Computed values

Calculations on Sn3Sc2TeO12 [Cmm2] with DFT-r2SCAN yield a bulk modulus K of 196 GPa.

Calculations on CuLiSi [Pnma] with r²SCAN, for the best-conducting or the mean polarisation yield a lowest plasmon energy for the most conductive or the average polarisation of 3.30 eV.

Calculations on ordered BeTe0.5Se0.5 [P-4m2] with DFT-r2SCAN yield an atomic volume of 19.9 Å3/atom.

Calculations on Heusler SnTiCo2 (double counting: fixed, bands: r2scan, kelvin: 600) with r²SCAN+DMFT at 600 K with a fixed double counting yield a relative resistivity variation (assumed scattering rate 1/τ → 0.1/τ) of 33 %.

Calculations on BeCd2ZnAs8 [C222] with DFT-HSE06 yield a computed Eg (direct) of 1.53 eV.

Calculations on alpha-NiS (temperature: 300) with DFT-r2SCAN (remark: without scattering by spins) yield a LTC in the direction of easiest heat flow at room temperature from the phonon Boltzmann equation at the r2SCAN level of 6.15 W/(m K), a mean κ_lat at room temperature with no phonon–isotope scattering (r2SCAN phonon BTE) of 6.23 W/(m K), a phononic thermal conductivity κph parallel to the crystallographic a axis at room temperature from the BTE at the r2SCAN level of 6.15 W/(m K), a lattice contribution to the thermal conductivity along b at room temperature (Boltzmann transport, r2SCAN meta-GGA) of 6.15 W/(m K) and a lattice thermal conductivity along [001] at room temperature obtained by solving the BTE with r2SCAN force constants of 6.05 W/(m K).

Calculations on V5ZrAg2Te8 [P-1] with DFT-r2SCAN yield a maximum local magnetic moment of 2.55 Bohr magnetons, a net magnetization of 0.00 T and an energy change from FM to the most stable non-FM ordering of -94 meV per magnetic atom.

With DFT-r2SCAN, we obtain for the (20-23) surface plane of BeSc2BSe [P-6m2] a surface formation energy of 1.47 J/m^2.